chromium(II) sulfide (P63/mmc), on the lattice of CrSe
functional: LDA (VWN)
magnetic moment: 1.98 μB/atom

MnAlSn (Pnma)
functional: HSEsol
volume per atom: 14.7 Å³/atom

AuPt (P-6m2)
functional: PET-OMat-S (machine-learned potential)
volume per atom: 20.5 Å³/atom

ordered In0.5Al0.5P0.5As0.5 (Pmm2)
functional: PBEsol
remark: without LO-TO splitting
ω_max(Γ): 404 1/cm

ordered Mg0.5Hg0.5Se0.5Te0.5 (P3m1)
functional: PET-OMat-S (machine-learned potential)
Hill shear modulus: 13.24 GPa
isotropic Young's modulus in the Voigt–Reuss–Hill (VRH) scheme: 35.55 GPa
elastic stiffness coefficient c11: 56.50 GPa
elastic stiffness coefficient c12: 31.73 GPa
elastic stiffness coefficient c13: 24.31 GPa
elastic stiffness coefficient c33: 64.55 GPa

Ag2ScInBr6 (R3)
functional: r²SCAN
formation energy from the elements: -1.20 eV atom⁻¹

Cs2TlVSe4 (I-42m), -2.25% uniaxial strain along [110]
functional: LDA
strain energy E_s: 0.078 meV atom⁻¹
uniaxial stress (+ tensile, − compressive): -0.027 GPa

FeRh2In (P4/mmm), at 6 GPa
functional: HSE06
remark: without LO-TO splitting
ω_max(Γ): 272 1/cm

SrCoZn6 (P4/mmm)
functional: vdW-DF2
volume per atom: 20.5 Å³/atom

TiZr2S3Se3 (P3m1)
functional: vdW-DF3-opt2
formation energy from the elements: -1.47 eV atom⁻¹

AgAlSnSe4 (I-4)
functional: r²SCAN
lowest optical phonon frequency at Γ (imaginary shown as negative): 45.83 1/cm
⟨ε_∞⟩: 6.921
average κ_L at room temperature: 1.965 W/mK
lattice contribution to the thermal conductivity normal to the c axis at room temperature: 1.876 W/mK
κ_ph ∥ c at room temperature: 2.144 W/mK
directionally averaged lattice thermal conductivity at room temperature without isotope scattering: 1.978 W/mK

RbNa2TeF (P4/mmm)
functional: SevenNet-0 (machine-learned potential)
lowest optical phonon frequency at Γ (imaginary shown as negative): -63.09 1/cm

aluminum monoxycarbide (R-3m)
functional: SCAN+rVV10
volume per atom: 9.8 Å³/atom

CdHg3S4 (P-43m)
functional: PBEsol
lowest optical phonon frequency at Γ (imaginary shown as negative): 23.46 1/cm

In2Si2O7 (C2/m)
functional: PBEsol
formation energy from the elements: -2.35 eV atom⁻¹

AgInSnTe4 (I-4)
functional: HSE06
calculated band-gap energy: 1.39 eV